| Compound | System | Theory | Remark | Backward barrier from the surface-bound products [eV] |
|---|---|---|---|---|
| OH-terminated SiO₂(101) (α-cristobalite, single silanols, 4.9 OH nm⁻²) | etch step (*O)Si(CH3)3 + HF(g) + NH3(g) → *OH + NH3(g) + SiF(CH3)3(g) (HF breaking the last Si-O back bond, with NH3 as the proton's relay), 1.63 nm² supercell | HSE06-D3(BJ)//r2SCAN+rVV10 with a CCSD(T) cluster correction | r2SCAN+rVV10 missed its lab check on barriers; a higher saddle may lie on the way; a lower path may exist; other bonds change too; the saddle covers only a later part of the step; the saddle covers only part of the step | 0.95 |